Simulation summary

r²SCAN gives Pd2 Rh1 Sc1 (space group P4/mmm) an optical reflectivity R at 450 nm of 62 %, an optical reflectivity R at 550 nm of 49 %, an optical reflectivity R at 633 nm of 48 % and an optical reflectivity R at 650 nm of 49 %.

r2SCAN+rVV10 gives Br8 Li2 Pa1 Sr1 (space group P-1) an energy offset ΔE to the next same-spin valence band of 1.98 eV and an energy spacing ΔE between the α- and β-spin valence-band tops of 1.97 eV.

r2SCAN + SOC predicts that Co8 Fe1 Ir2 (space group C2/m) has a magnetocrystalline anisotropy coefficient of 8.38 MJ/m³, an E_MAE of 0.75 meV per magnetic atom, a magnetocrystalline anisotropy field μ₀H_A of 12 T, a magnetic hardness parameter of 1.86, a theoretical (BH)_max of 607 kJ/m³ and a spin magnetization μ₀M of 1.75 T.

r²SCAN predicts that NbPd12Au3 (space group P4/mmm) has a Nb 4d contribution to N(EF) in states per eV per Nb atom of 0.64, a Pd 4d contribution to N(EF) in states per eV per Pd atom of 0.85 and an Au 5d contribution to N(EF) in states per eV per Au atom of 0.21.

r²SCAN gives Hf6 W1 Zn5 (space group Cmmm) a plasma frequency of 2.59 eV, a root mean square (RMS) electron velocity on the Fermi surface of 2.70 ×10⁵ m/s, a λ × ρ0 of 20.9 ×10⁻¹⁶ Ω m², a lowest Drude plasma frequency of 2.08 eV, a maximum plasma frequency of 3.06 eV and a best-axis ρλ of 15.6 ×10⁻¹⁶ Ω m².

r²SCAN gives Al1 Au3 Gd3 Mg2 (space group Amm2) a n(Gd 5d) per atom summed over filled states of 2.3, a centre of gravity of the occupied Gd 5d states with respect to the Fermi energy of -2.24 eV, a n(Gd 4f) per atom summed over filled states of 7.0, a centre of gravity of the occupied Gd 4f states with respect to the Fermi energy of -5.63 eV, a n(Au 5d) per atom summed over filled states of 9.6 and a centre of gravity of the occupied Au 5d states with respect to the Fermi energy of -5.23 eV.

r²SCAN predicts that Cu1 Ga5 La1 (space group P4/mmm) has a density of electronic states at εF of 0.38 per eV per atom.

r2SCAN+rVV10 gives S4 Tl3 V1 (space group I-43m) a highest-frequency S NQR line of 1.65 MHz.

r²SCAN gives VMoPt2 (space group Cmmm) a mean atomic volume of 14.8 Å^3/atom.

r²SCAN predicts that B12 H12 U1 (space group P31c) has an in-plane (ab) hole effective mass of 7.1 m0.

r²SCAN gives Cs3 K1 Te4 (space group Immm) a r²SCAN bandgap excluding SOC of 0.69 eV.

r²SCAN predicts that Au9 Ni4 Zr11 (space group Cmmm) has a net spin moment of 0.00 Bohr magnetons per atom.

r²SCAN predicts that Y5Mg4Au (space group P4/mmm) has a ΔEf of -0.27 eV atom⁻¹.

r²SCAN predicts that CmAuAl4Ge2 (space group R-3m) has a n(Al 3p) per atom summed over filled states of 2.0, a centre of gravity of the occupied Al 3p states with respect to the Fermi energy of -4.51 eV, a n(Ge 4s) per atom summed over filled states of 1.2, a centre of gravity of the occupied Ge 4s states with respect to the Fermi energy of -9.36 eV, a n(Ge 4p) per atom summed over filled states of 3.1 and a centre of gravity of the occupied Ge 4p states with respect to the Fermi energy of -3.38 eV.

HSE06 predicts that N5 Sr5 Ta1 (space group Pbcm) has a calculated E_gap of 2.06 eV.

r2SCAN+U shifted to the HSE06 gap predicts that Fe2P2O7 (space group P21/c) has a lowest photon energy with direct absorption coefficient α_dir ≥ 1 μm⁻¹ of 4.17 eV, a calculated energy difference ΔE (absorption onset minus band gap) of 0.05 eV, a lowest photon energy with direct absorption coefficient α_dir ≥ 10 μm⁻¹ of 6.49 eV, a linear absorption coefficient (direct transitions, 589 nm) of 0.00 per μm and an ideal PCE at 0.5 μm absorber thickness (direct transitions only) of 0.0 %.

r²SCAN gives V6CP2 (space group C2/m) a real part of the dielectric function at 633 nm of -0.20 and an imaginary part of the dielectric constant at a wavelength of 633 nm of 25.

r²SCAN gives Ti5IrPt4 (space group P4/mmm) a largest sphere-integrated spin magnetisation of 0.62 μ_B.

r²SCAN predicts that Al1 Ga1 V6 (space group Amm2) (remark: metallic, and in good metals electrons carry most of the heat) has a Pugh ratio (K/G) of 1.87, a longitudinal sound velocity of 6.58 km s⁻¹, a transverse elastic wave velocity vt of 3.68 km s⁻¹, a Debye-averaged speed of sound of 4.09 km s⁻¹, a ΘD of 509 K and a minimum phonon thermal conductivity of 1.4 W m⁻¹ K⁻¹.

r²SCAN predicts that Na1 O12 Ra4 Sb3 (space group Im-3m) has a VB1–VB2 splitting of 0.00 eV.

r²SCAN gives Na3Y2NpS6 (space group C2/m) a mean atoms-in-molecules (AIM) charge on Na of 0.87 e, a mean atoms-in-molecules (AIM) charge on Y of 2.03 e, a mean atoms-in-molecules (AIM) charge on Np of 1.89 e and a mean atoms-in-molecules (AIM) charge on S of -1.42 e.

r2SCAN + SOC predicts that defect chalcopyrite ZnGa2Te4 (space group I-4) has a r2SCAN band gap with spin-orbit coupling of 1.14 eV. As measured, it has a band gap of 1.35 eV (defect chalcopyrite, 298 K, structure uncertain).

r²SCAN predicts that Ga1 Rh3 Zn3 (space group Cmmm) has a real part of the dielectric function at 633 nm of -2.8 and an imaginary part of the dielectric constant at a wavelength of 633 nm of 19.

r²SCAN gives Ag2 Cs3 F9 K1 (space group P-3m1) a ΔEf of -2.26 eV atom⁻¹.

r²SCAN gives Al3 Co1 Ta2 (space group R-3m) a d ln μ/d ln V of the magnetic moment μ of 2.11 and a bulk modulus under hydrostatic loading of 179 GPa.

r2SCAN+rVV10 gives C6H4Cl2N2NiO (space group P2/c) a 11 component of the elastic stiffness tensor in Voigt notation of 55.5 GPa, a 12 component of the elastic stiffness tensor in Voigt notation of 13.5 GPa, a 13 component of the elastic stiffness tensor in Voigt notation of 10.5 GPa, a 22 component of the elastic stiffness tensor in Voigt notation of 42.2 GPa, a 23 component of the elastic stiffness tensor in Voigt notation of 19.8 GPa and a 33 component of the elastic stiffness tensor in Voigt notation of 58.0 GPa.

r²SCAN gives SrLaIn6 (space group Pmm2) a CIELAB lightness L* of 84, an a* of -1, a CIELAB b* of 1 and a chroma (C*ab) of 1.

r²SCAN predicts that Ge2 V2 Y1 (space group I4/mmm) has a nearest-neighbour spacing d(Ge–Ge) of 2.51 Å, a nearest-neighbour bond length d(V–Ge) of 2.54 Å and a nearest-neighbour bond length d(Y–Ge) of 3.04 Å.

HSE06 predicts that MnC6O6N2H6S2F6 (space group P-1) has a calculated Eg^dir of 6.36 eV.

r²SCAN predicts that Hf1 In2 Zr1 (space group Cmmm) has a real part of the dielectric function at 633 nm of 3.3 and an imaginary part of the dielectric constant at a wavelength of 633 nm of 17.

r²SCAN gives h-ZrRuAs a modulus of elasticity in shear of 87.1 GPa, an elastic modulus of 228 GPa, a Poisson coefficient of 0.31, a ρ_calc of 9.01 g/cm3, a bulk modulus under hydrostatic loading of 201 GPa and a universal anisotropy index A^U of 0.03.

r²SCAN gives TiCoPt (space group Cmcm) a 44 component of the elastic stiffness tensor in Voigt notation of 128 GPa, a 55 component of the elastic stiffness tensor in Voigt notation of 97.1 GPa and a 66 component of the elastic stiffness tensor in Voigt notation of 73.0 GPa.